Q: What does B3LYP-D4/C-PCM give for the first transition state in the aqueous cleavage of the In-O bond of In(OH)2(H2O)-OGa(OH)2(H2O) (a cluster model of an oxide of In, Ga, Zn or Sn, such as IGZO or ITO) by oxalic acid (3 further explicit waters, etchant at 1 mol/L, a path on which the metal first binds the new group; at this point: In-O forms and H transfer)?
A: The internuclear distance of the scissile In–O bond to the leaving group is 2.093 Å, the imaginary frequency magnitude is 78 cm-1, the internuclear distance of the nascent In–O bond is 2.926 Å and the attack angle relative to the bond to the leaving group is 80 °.

Q: What does B3LYP-D4/C-PCM give for InF2(H2O)-OIn(OH)2(H2O) (solvent: water) (starting species, no attack yet on the dash-marked bond)?
A: The internuclear distance of the scissile In–O bond to the leaving group is 2.104 Å.